ωB97M-V/SMD//B3LYP-D4 gives Si(OSiH3)F2–OSiH3 + H3O⁺(aq) (Si–O acid hydrolysis, SiO2 cluster model) (+1 explicit H2O, [etchant] = 1 M, associative route) (remark: this method missed its lab check; with so few waters the separated reactants lie too high, so the etchant seems too reactive) a ΔE(TS3, H transfer) relative to isolated reactants of 36.4 kJ/mol, a ΔE(INT4, adduct) vs. separated reactants of 17.5 kJ/mol, an electronic energy of adduct intermediate I5 measured from the separated-reactant limit of 17.5 kJ/mol, a relative electronic energy of TS4 (Si–O bond breaking, separated reactants set to zero) of 20.4 kJ/mol and a ΔE_elec of the product complex vs. separated reactants of -4.1 kJ/mol.
optB86b-vdW gives 4-layer MoSe2 with AbA BcB CaC BcB stacking (stacking notation starts at the bottom, capitals mark anions) (remark: not checked against measurements; sensitive to the choice of valence shells) a binding energy per interface between layers of 24.98 meV/Å^2.
rev-vdW-DF2 predicts that Nb-doped Ru(10-10) (one substitutional dopant, site 4.6 Å below the surface) (remark: this method missed its lab check on pure metals) has a reaction energy ΔE for host + Nb(s) → Nb-substituted host + Ru(s) of -0.59 eV.
ωB97X-D3(BJ) gives the initial complex of NbHCl4 with AlH3 on the gas-phase ligand-exchange pathway to NbH2Cl3 + AlH2Cl (singlet state) an Al–Cl separation for the bond created by the reaction of 3.29 Å and a Mayer bond order for the aluminum–chlorine bond established in the course of the reaction of 0.02.
rev-vdW-DF2//r2SCAN+rVV10 gives the reaction Br(g) → Br(surface) on reconstructed C54 TiSi2(001) slab with 7.7 Br per nm² adsorbed (surface area of 1.57 nm² per cell) (remark: not checked against measurements; a rebuilt layer, which a real surface needn't reach) a mean ΔE_rxn from zero up to this coverage of -3.24 eV.
r²SCAN gives fluorine at the Σ5 (310)[001] symmetric tilt grain boundary in fcc aluminum (area per solute atom of 1.01 nm²) (remark: not checked against measurements) a free-surface segregation energy from its most stable form, off the lattice sites beside an empty Al site, in bulk Al (negative if bound) (solute left where the cleavage finds it) of -1.88 eV.
ωB97M-V/SMD//B3LYP-D4 gives the aqueous cleavage of the Hf-O bond of Hf(OH)3-OHf(OH)3 (a cluster model of HfO2) by H3PO4 (3 further explicit waters, etchant at 1 mol/L, an alternative to the lowest path found, a path on which the metal first binds the new group) (remark: this method missed its lab check; the metal has fewer neighbors than in many solids, so may react far more easily than its film; the metal may hold too few waters; ωB97M-V's barriers on metals are below measured ones; forms with a further bridge, which can be much lower, were left out) an overall free-energy barrier ΔG‡ (25 °C, largest climb from the reactants or any earlier minimum) of 64.1 kJ/mol.
r2SCAN ΔSCF gives an Y–Ga defect pair (Y_Al–Ga_Al) in sapphire (Al2O3) (charge -2, atom: Y with 6 O at 2.15 to 2.21 Å and 1 Ga at 2.60 Å, part of the defect) (remark: such values missed their lab check, which had only other elements) an Y 3d binding energy minus that of yttrium substituting for aluminum in charge state 0 of -2.79 eV, an initial-state term of ΔE_B(Y 3d) (reference: Y on the Al site, defect charge 0) of -2.25 eV and a final-state contribution to the Y 3d core-level shift relative to Y on the Al site in charge state 0 of -0.54 eV.